rhombohedral La$_6$O$_{12}$Zr in No. 148, neutral native O interstitial, 38 atoms per supercell, pure elements as reference by r2SCAN meta-GGA → ΔE$_f$ 0.2 eV
trigonal sodium hexafluorotitanate in No. 162 by GGA-PBEsol → mass density 2.959 g/cm³, mean distance to the closest neighbouring atom 1.974 angstrom, length of lattice vector a 5.398 angstrom, c lattice constant 4.622 angstrom, mean separation ⟨d⟩ between sodium and its 6 closest neighbors 2.301 angstrom; vs measured: Na2TiF6 (hexagonal, P-3m1): density 2.78 g/cm³
hexagonal AsSb$_3$Zr$_5$ in No. 193, substitutional In impurity at the Sb site, 1-in-12 replacement by r2SCAN meta-GGA → length of lattice vector a 8.630 angstrom, c lattice constant 5.947 angstrom, mean dopant-site bond length (CN = 13) 3.222 angstrom, lattice volume change on a per-atom basis 0.057 %
hexagonal HfN$_6$Zr$_5$ in No. 189 by GGA-PBEsol → electronic density of states near the Fermi level (within about 0.4 eV) 0.584 states/eV per atom, mixing energy relative to ZrN and HfN in the P$\bar{6}$2m structure 11.60 meV atom⁻¹